Simulation summary

According to r2SCAN+D3(BJ), TaSn$_3$S$_8$ (space group P-3m1, trigonal) has a formation energy from the elements of -0.72 eV atom⁻¹.
At the SCAN level, HfRuNiSi$_2$ (space group Cccm, orthorhombic) (remark: doubtful: it includes the strain energy of another functional's geometry) shows a formation energy from the elements of -0.78 eV atom⁻¹.
At the HSE06 level, TiZr2Ru4Ge2Si2 (space group Immm) shows a formation energy from the elements of -0.80 eV atom⁻¹.
According to PBEsol, La$_2$Lu$_2$SiGeO (space group Cmmm, orthorhombic) has a formation energy from the elements of -1.43 eV atom⁻¹.
According to OFR2, TiFeB2 (space group P21/c) (remark: doubtful: it includes the strain energy of another functional's geometry) has a formation energy from the elements of -0.56 eV atom⁻¹.
At the PET-MAD-S 1.6 (machine-learned potential) level, WTi$_2$ (space group P-1, triclinic) shows a formation energy from the elements of 0.00 eV atom⁻¹.
According to r²SCAN, BaSrSbBr (space group R3m) has a formation energy from the elements of -1.80 eV atom⁻¹.
At the RPA@PBEsol level, Fe$_2$AlSi (space group P4/mmm, tetragonal) (remark: doubtful: it includes the strain energy of another functional's geometry) shows a formation energy from the elements of -0.32 eV atom⁻¹.